Relaxed structures from a DFT study of cyclo[CH2CH2CH2CHCH] adsorbed on Hf/N-terminated HfN(100)

They can include metastable forms and reference structures, such as a clean host or a free molecule. Learned potentials proposed many of the starting structures, and made any amorphous part.

A slab (C5H8Hf40N40), relaxed in rev-vdW-DF2 with the first 40 atoms held:
93
Lattice="10.1277 0 0 0 10.1277 0 0 0 25" pbc="T T F"
N 0.01 0 6
Hf 5.074 0 6
N 3.048 1.013 6
Hf 8.112 1.013 6
Hf 1.023 2.026 6
N 6.087 2.026 6
Hf 4.061 3.038 6
N 9.125 3.038 6
N 2.035 4.051 6
Hf 7.099 4.051 6
Hf 0.01 5.064 6
N 5.074 5.064 6
Hf 3.048 6.077 6
N 8.112 6.077 6
N 1.023 7.089 6
Hf 6.087 7.089 6
N 4.061 8.102 6
Hf 9.125 8.102 6
Hf 2.035 9.115 6
N 7.099 9.115 6
Hf 0.01 0 8.265
N 5.074 0 8.265
Hf 3.048 1.013 8.265
N 8.112 1.013 8.265
N 1.023 2.026 8.265
Hf 6.087 2.026 8.265
N 4.061 3.038 8.265
Hf 9.125 3.038 8.265
Hf 2.035 4.051 8.265
N 7.099 4.051 8.265
N 0.01 5.064 8.265
Hf 5.074 5.064 8.265
N 3.048 6.077 8.265
Hf 8.112 6.077 8.265
Hf 1.023 7.089 8.265
N 6.087 7.089 8.265
Hf 4.061 8.102 8.265
N 9.125 8.102 8.265
N 2.035 9.115 8.265
Hf 7.099 9.115 8.265
Hf 5.088 0.022 10.531
Hf 8.102 1.046 10.512
Hf 1 2.039 10.529
Hf 4.081 3.027 10.531
Hf 7.108 4.022 10.521
Hf 10.125 5.044 10.532
Hf 3.042 6.076 10.53
Hf 6.085 7.09 10.525
Hf 9.128 8.107 10.53
Hf 2.039 9.117 10.528
N 0.005 0.006 10.561
N 3.043 1.016 10.569
N 6.094 2.027 10.577
N 9.117 3.035 10.577
N 2.039 4.049 10.567
N 5.079 5.061 10.562
N 8.108 6.071 10.563
N 1.018 7.086 10.555
N 4.066 8.109 10.555
N 7.103 9.123 10.56
Hf 3.046 1.01 12.716
N 8.123 0.975 12.69
Hf 2.037 4.06 12.717
Hf 5.066 5.08 12.707
Hf 8.11 6.093 12.708
Hf 1.025 7.095 12.71
Hf 4.058 8.101 12.708
Hf 7.101 9.111 12.721
Hf 0.012 10.119 12.721
N 5.074 0.008 12.834
N 1.02 2.029 12.832
N 7.091 4.084 12.777
Hf 6.091 2.032 12.946
N 4.066 3.042 12.857
Hf 9.117 3.04 12.947
N 0.002 5.061 12.859
N 3.043 6.078 12.86
N 6.083 7.091 12.852
N 9.125 8.108 12.853
N 2.04 9.122 12.857
H 9.675 0.61 15.008
H 7.1 9.881 15.008
C 6.949 1.981 15.088
C 8.463 2.485 15.088
H 6.354 2.645 15.749
C 6.99 0.595 15.756
C 9.259 1.349 15.757
H 8.541 3.372 15.751
H 6.069 0.348 16.308
H 0.017 1.703 16.309
C 8.258 0.569 16.62
H 8.595 9.682 16.89
H 8.072 1.129 17.552

A slab (C5H8Hf40N40), relaxed in rev-vdW-DF2 with the first 40 atoms held:
93
Lattice="10.1277 0 0 0 10.1277 0 0 0 25" pbc="T T F"
N 0.01 0 6
Hf 5.074 0 6
N 3.048 1.013 6
Hf 8.112 1.013 6
Hf 1.023 2.026 6
N 6.087 2.026 6
Hf 4.061 3.038 6
N 9.125 3.038 6
N 2.035 4.051 6
Hf 7.099 4.051 6
Hf 0.01 5.064 6
N 5.074 5.064 6
Hf 3.048 6.077 6
N 8.112 6.077 6
N 1.023 7.089 6
Hf 6.087 7.089 6
N 4.061 8.102 6
Hf 9.125 8.102 6
Hf 2.035 9.115 6
N 7.099 9.115 6
Hf 0.01 0 8.265
N 5.074 0 8.265
Hf 3.048 1.013 8.265
N 8.112 1.013 8.265
N 1.023 2.026 8.265
Hf 6.087 2.026 8.265
N 4.061 3.038 8.265
Hf 9.125 3.038 8.265
Hf 2.035 4.051 8.265
N 7.099 4.051 8.265
N 0.01 5.064 8.265
Hf 5.074 5.064 8.265
N 3.048 6.077 8.265
Hf 8.112 6.077 8.265
Hf 1.023 7.089 8.265
N 6.087 7.089 8.265
Hf 4.061 8.102 8.265
N 9.125 8.102 8.265
N 2.035 9.115 8.265
Hf 7.099 9.115 8.265
N 3.043 1.022 10.547
Hf 8.12 1.02 10.535
Hf 1.008 2.037 10.531
Hf 4.062 3.03 10.52
Hf 7.126 4.064 10.514
Hf 10.104 5.065 10.51
Hf 3.048 6.082 10.519
Hf 6.121 7.068 10.533
Hf 9.11 8.07 10.535
Hf 2.038 9.125 10.525
Hf 5.075 10.111 10.534
N 6.09 2.024 10.561
N 9.124 3.042 10.61
N 2.03 4.054 10.555
N 5.079 5.059 10.563
N 8.111 6.075 10.574
N 1.023 7.09 10.558
N 4.073 8.089 10.556
N 7.102 9.112 10.572
N 0.009 10.117 10.575
Hf 0.018 0.012 12.722
Hf 3.054 1.005 12.706
Hf 6.067 2.003 12.705
Hf 2.049 4.049 12.7
N 7.019 4.028 12.748
N 0.096 5.105 12.701
Hf 5.062 5.06 12.701
Hf 1.041 7.098 12.707
Hf 4.053 8.112 12.706
Hf 7.101 9.085 12.723
N 1.013 2.03 12.848
N 4.063 3.03 12.849
N 3.055 6.074 12.843
N 6.1 7.07 12.812
N 9.127 8.082 12.826
N 8.114 1.006 12.854
Hf 9.105 3.072 12.864
N 2.031 9.118 12.861
N 5.082 10.111 12.865
Hf 8.162 5.944 13.053
H 0.911 4.001 15.026
C 8.807 4.304 14.95
H 0.692 6.407 15.179
H 8.2 3.426 15.28
C 8.111 5.636 15.285
C 0.055 4.372 15.643
H 7.068 5.512 15.618
C 0.262 5.843 16.039
C 8.976 6.353 16.323
H 8.911 7.453 16.273
H 0.067 3.732 16.544
H 0.967 5.975 16.874
H 8.694 6.057 17.352

A slab (C5H8Hf40N40), relaxed in rev-vdW-DF2 with the first 40 atoms held:
93
Lattice="10.1277 0 0 0 10.1277 0 0 0 25" pbc="T T F"
N 0.01 0 6
Hf 5.074 0 6
N 3.048 1.013 6
Hf 8.112 1.013 6
Hf 1.023 2.026 6
N 6.087 2.026 6
Hf 4.061 3.038 6
N 9.125 3.038 6
N 2.035 4.051 6
Hf 7.099 4.051 6
Hf 0.01 5.064 6
N 5.074 5.064 6
Hf 3.048 6.077 6
N 8.112 6.077 6
N 1.023 7.089 6
Hf 6.087 7.089 6
N 4.061 8.102 6
Hf 9.125 8.102 6
Hf 2.035 9.115 6
N 7.099 9.115 6
Hf 0.01 0 8.265
N 5.074 0 8.265
Hf 3.048 1.013 8.265
N 8.112 1.013 8.265
N 1.023 2.026 8.265
Hf 6.087 2.026 8.265
N 4.061 3.038 8.265
Hf 9.125 3.038 8.265
Hf 2.035 4.051 8.265
N 7.099 4.051 8.265
N 0.01 5.064 8.265
Hf 5.074 5.064 8.265
N 3.048 6.077 8.265
Hf 8.112 6.077 8.265
Hf 1.023 7.089 8.265
N 6.087 7.089 8.265
Hf 4.061 8.102 8.265
N 9.125 8.102 8.265
N 2.035 9.115 8.265
Hf 7.099 9.115 8.265
Hf 8.107 1.01 10.53
Hf 1.018 2.02 10.527
Hf 4.063 3.038 10.524
Hf 7.105 4.052 10.53
Hf 0.022 5.085 10.533
Hf 3.038 6.108 10.52
Hf 6.066 7.102 10.529
Hf 9.147 8.09 10.53
Hf 2.047 9.082 10.514
Hf 5.06 10.106 10.533
N 3.043 1.005 10.56
N 6.082 2.019 10.554
N 9.128 3.042 10.554
N 2.039 4.057 10.564
N 5.067 5.069 10.561
N 8.108 6.08 10.569
N 1.029 7.094 10.585
N 4.054 8.099 10.575
N 7.105 9.112 10.568
N 0.016 10.121 10.556
Hf 0.005 0.012 12.716
Hf 3.046 1.018 12.716
Hf 6.088 2.027 12.709
Hf 9.121 3.033 12.709
Hf 2.036 4.035 12.708
Hf 5.078 5.05 12.704
Hf 8.111 6.069 12.718
Hf 7.101 9.12 12.717
N 2.031 9.15 12.7
N 1.021 2.021 12.848
N 3.053 6.041 12.758
N 6.08 7.087 12.848
N 9.129 8.099 12.836
N 8.107 1.008 12.86
N 4.062 3.04 12.851
N 7.103 4.052 12.86
N 0.018 5.068 12.861
N 5.067 10.121 12.855
Hf 1.035 7.089 12.952
Hf 4.057 8.107 12.961
H 0.485 9.531 14.938
H 2.599 0.439 15.131
C 1.741 7.641 15.1
C 3.307 7.837 15.126
H 3.779 6.884 15.447
C 1.175 8.98 15.642
H 1.459 6.846 15.823
C 2.374 9.889 15.991
H 4.517 9.43 16.128
C 3.539 8.921 16.194
H 0.535 8.822 16.527
H 2.185 0.427 16.847
H 3.461 8.498 17.216

A slab (C5H8Hf40N40), relaxed in rev-vdW-DF2 with the first 40 atoms held:
93
Lattice="10.1277 0 0 0 10.1277 0 0 0 25" pbc="T T F"
N 0.01 0 6
Hf 5.074 0 6
N 3.048 1.013 6
Hf 8.112 1.013 6
Hf 1.023 2.026 6
N 6.087 2.026 6
Hf 4.061 3.038 6
N 9.125 3.038 6
N 2.035 4.051 6
Hf 7.099 4.051 6
Hf 0.01 5.064 6
N 5.074 5.064 6
Hf 3.048 6.077 6
N 8.112 6.077 6
N 1.023 7.089 6
Hf 6.087 7.089 6
N 4.061 8.102 6
Hf 9.125 8.102 6
Hf 2.035 9.115 6
N 7.099 9.115 6
Hf 0.01 0 8.265
N 5.074 0 8.265
Hf 3.048 1.013 8.265
N 8.112 1.013 8.265
N 1.023 2.026 8.265
Hf 6.087 2.026 8.265
N 4.061 3.038 8.265
Hf 9.125 3.038 8.265
Hf 2.035 4.051 8.265
N 7.099 4.051 8.265
N 0.01 5.064 8.265
Hf 5.074 5.064 8.265
N 3.048 6.077 8.265
Hf 8.112 6.077 8.265
Hf 1.023 7.089 8.265
N 6.087 7.089 8.265
Hf 4.061 8.102 8.265
N 9.125 8.102 8.265
N 2.035 9.115 8.265
Hf 7.099 9.115 8.265
Hf 5.052 0.008 10.54
Hf 8.112 1.014 10.528
Hf 1.042 2.018 10.539
Hf 4.049 3.02 10.54
Hf 7.097 4.055 10.526
Hf 0.005 5.062 10.523
Hf 3.049 6.079 10.524
Hf 6.09 7.092 10.526
N 4.063 8.101 10.549
Hf 9.128 8.099 10.526
Hf 2.048 9.134 10.54
N 0.013 0.001 10.56
N 3.048 1.014 10.552
N 6.083 2.025 10.56
N 9.13 3.035 10.558
N 2.034 4.052 10.561
N 5.069 5.059 10.561
N 8.112 6.077 10.553
N 1.028 7.095 10.558
N 7.094 9.12 10.555
Hf 0.007 0.001 12.712
Hf 6.09 2.026 12.713
Hf 9.118 3.041 12.714
Hf 2.031 4.058 12.713
Hf 5.077 5.068 12.713
Hf 8.113 6.077 12.714
Hf 1.02 7.089 12.71
Hf 4.062 8.101 12.711
Hf 7.106 9.112 12.71
Hf 3.051 1.002 12.833
N 1.007 2.043 12.826
N 4.062 3.063 12.826
N 7.097 4.051 12.85
N 0.008 5.064 12.845
N 3.047 6.075 12.844
N 6.09 7.09 12.848
N 2.034 9.092 12.819
N 5.089 10.112 12.819
N 8.111 1.013 12.851
N 9.128 8.103 12.851
H 3.916 8.422 15.146
H 1.537 1.481 15.321
H 4.015 2.271 15.324
C 2.392 0.81 15.433
C 3.705 1.229 15.433
H 5.548 0.019 15.474
H 1.593 8.883 15.467
C 4.606 0.173 16.029
C 2.268 9.555 16.027
C 3.72 9.04 16.052
H 3.932 8.373 16.899
H 4.885 0.472 17.057
H 1.863 9.634 17.053

A slab (C5H8Hf40N40), relaxed in rev-vdW-DF2 with the first 40 atoms held:
93
Lattice="10.1277 0 0 0 10.1277 0 0 0 25" pbc="T T F"
N 0.01 0 6
Hf 5.074 0 6
N 3.048 1.013 6
Hf 8.112 1.013 6
Hf 1.023 2.026 6
N 6.087 2.026 6
Hf 4.061 3.038 6
N 9.125 3.038 6
N 2.035 4.051 6
Hf 7.099 4.051 6
Hf 0.01 5.064 6
N 5.074 5.064 6
Hf 3.048 6.077 6
N 8.112 6.077 6
N 1.023 7.089 6
Hf 6.087 7.089 6
N 4.061 8.102 6
Hf 9.125 8.102 6
Hf 2.035 9.115 6
N 7.099 9.115 6
Hf 0.01 0 8.265
N 5.074 0 8.265
Hf 3.048 1.013 8.265
N 8.112 1.013 8.265
N 1.023 2.026 8.265
Hf 6.087 2.026 8.265
N 4.061 3.038 8.265
Hf 9.125 3.038 8.265
Hf 2.035 4.051 8.265
N 7.099 4.051 8.265
N 0.01 5.064 8.265
Hf 5.074 5.064 8.265
N 3.048 6.077 8.265
Hf 8.112 6.077 8.265
Hf 1.023 7.089 8.265
N 6.087 7.089 8.265
Hf 4.061 8.102 8.265
N 9.125 8.102 8.265
N 2.035 9.115 8.265
Hf 7.099 9.115 8.265
Hf 8.12 1.031 10.539
Hf 1.003 2.038 10.54
Hf 4.059 3.039 10.524
Hf 7.118 4.038 10.54
N 2.037 4.053 10.549
Hf 0.002 5.042 10.54
Hf 3.046 6.08 10.526
Hf 6.083 7.086 10.527
Hf 9.124 8.101 10.528
Hf 2.038 9.118 10.526
Hf 5.076 10.122 10.523
N 0.009 0.002 10.56
N 3.043 1.018 10.558
N 6.085 2.024 10.561
N 9.124 3.038 10.552
N 5.078 5.058 10.561
N 8.113 6.073 10.561
N 1.018 7.084 10.555
N 4.06 8.101 10.553
N 7.103 9.119 10.558
Hf 3.049 1.009 12.71
Hf 6.079 2.02 12.713
Hf 2.036 4.052 12.711
Hf 5.069 5.066 12.713
Hf 8.112 6.079 12.713
Hf 1.026 7.095 12.71
Hf 4.061 8.102 12.714
Hf 7.097 9.107 12.714
Hf 0.009 10.124 12.712
N 8.094 0.997 12.826
N 1.047 2.023 12.819
N 4.062 3.036 12.844
Hf 9.136 3.037 12.833
N 7.075 4.051 12.826
N 0.025 5.077 12.82
N 3.048 6.08 12.848
N 6.087 7.086 12.85
N 5.074 10.125 12.845
N 9.125 8.1 12.851
N 2.034 9.117 12.851
H 1.694 3.944 15.146
H 8.699 1.482 15.32
H 7.847 3.94 15.321
C 9.348 2.354 15.432
C 8.896 3.656 15.432
H 1.294 1.606 15.466
H 10.059 5.529 15.481
C 0.605 2.264 16.026
C 9.927 4.581 16.032
C 1.084 3.729 16.053
H 1.745 3.956 16.9
H 0.536 1.856 17.052
H 9.621 4.849 17.061
